## yttrium interstitial in amorphous In2O3, q = +3 e, averaged over the simulation cells
PBEsol on r2SCAN geometries results
remark: not checked against measurements; a learned potential made the glass
overall barrier to travel 10 Å from the most stable position: 3.39 eV

## strontium interstitial in amorphous HfO2, q = +2 e, averaged over the simulation cells
HSE06 on r2SCAN geometries results
remark: not checked against measurements; a learned potential made the glass; a lower path may be missing; a saddle is unconfirmed; the glass settles at the lowest site, which raises the barrier
overall barrier to travel 10 Å from the most stable position: 6.25 eV

## an extra Ru atom in organosilicate glass (SiCOH) with CH2 as a quarter of its bridges, charge 0, mean over cells
DD-PBE0 on r2SCAN geometries results
remark: not checked against measurements; the glass is a bond-switching model; an electronic state is unsure; a lower path may be missing
overall barrier to travel 10 Å from the most stable position: 1.58 eV

## one extra W atom in amorphous SiC:H containing 42% H, q = 0 e, averaged over the simulation cells
r2SCAN meta-GGA results
remark: not checked against measurements; the glass is a bond-switching model; a lower path may be missing; an electronic state is unsure; a saddle is unconfirmed
overall barrier to travel 10 Å from the most stable position: 7.49 eV

## an extra Nb atom in hydrogenated amorphous silicon nitride (SiN:H) with 20% H, charge 0, mean over cells
PBEsol on r2SCAN geometries results
remark: not checked against measurements; the glass is a bond-switching model; a lower path may be missing; charge or spin leaves the guest in some cells; an electronic state is unsure
overall barrier to travel 10 Å from the most stable position: 3.70 eV

## nickel interstitial in amorphous AlN, q = 0 e, averaged over the simulation cells
r2SCAN+rVV10 on r2SCAN geometries results
remark: not checked against measurements; a learned potential made the glass; a lower path may be missing
overall barrier to travel 10 Å from the most stable position: 2.72 eV

## an extra Pt atom in fluorosilicate glass (SiOF) with 7% F, charge 0, mean over cells
r2SCAN+rVV10 on r2SCAN geometries results
remark: not checked against measurements; the glass is a bond-switching model
overall barrier to travel 10 Å from the most stable position: 1.36 eV

## germanium interstitial in amorphous La2O3, q = +2 e, averaged over the simulation cells
PBEsol on r2SCAN geometries results
remark: not checked against measurements; a learned potential made the glass; a saddle is unconfirmed; a lower path may be missing; the glass settles at the lowest site, which raises the barrier
overall barrier to travel 10 Å from the most stable position: 5.62 eV

## an extra Ir atom in amorphous LaAlO3, charge 0, mean over cells
DD-PBE0 on r2SCAN geometries results
remark: not checked against measurements; a learned potential made the glass
overall barrier to travel 10 Å from the most stable position: 1.87 eV

## cobalt interstitial in amorphous Nb2O5, q = 0 e, averaged over the simulation cells
PBEsol on r2SCAN geometries results
remark: not checked against measurements; a learned potential made the glass; charge or spin leaves the guest in some cells; an electronic state is unsure
overall barrier to travel 10 Å from the most stable position: 1.39 eV

## titanium interstitial in amorphous Si4O5N2, q = +1 e, averaged over the simulation cells
HSE06 on r2SCAN geometries results
remark: not checked against measurements; a learned potential made the glass; an electronic state is unsure; a saddle is unconfirmed
overall barrier to travel 10 Å from the most stable position: 2.60 eV

## an extra Ir atom in amorphous ZrSiO4, charge +1, mean over cells
DD-PBE0 on r2SCAN geometries results
remark: not checked against measurements; a learned potential made the glass
overall barrier to travel 10 Å from the most stable position: 2.48 eV

## amorphous SiOₓ (x = 1.5) containing one interstitial Ni atom, q = 0 e, averaged over the simulation cells
r2SCAN+rVV10 on r2SCAN geometries results
remark: not checked against measurements; the glass is a bond-switching model
overall barrier to travel 10 Å from the most stable position: 1.82 eV

## an extra Al atom in amorphous GeSe, charge +1, mean over cells
r2SCAN+rVV10 on r2SCAN geometries results
remark: not checked against measurements; a learned potential made the glass; a lower path may be missing
overall barrier to travel 10 Å from the most stable position: 1.85 eV

## interstitial Al in a-SiCN:H with 21 at.% H, q = 0 e, averaged over the simulation cells
DD-PBE0 on r2SCAN geometries results
remark: not checked against measurements; the glass is a bond-switching model; the guest binds to a flaw of the glass in some cells
overall barrier to travel 10 Å from the most stable position: 4.75 eV

## an extra Ir atom in hydrogenated amorphous silicon nitride (SiN:H) with 20% H, charge +1, mean over cells
r2SCAN meta-GGA results
remark: not checked against measurements; the glass is a bond-switching model; a lower path may be missing
overall barrier to travel 10 Å from the most stable position: 4.25 eV

## molybdenum interstitial in amorphous TiO2, q = +6 e, averaged over the simulation cells
r2SCAN+rVV10 on r2SCAN geometries results
remark: not checked against measurements; a learned potential made the glass; a saddle is unconfirmed; a lower path may be missing
overall barrier to travel 10 Å from the most stable position: 4.20 eV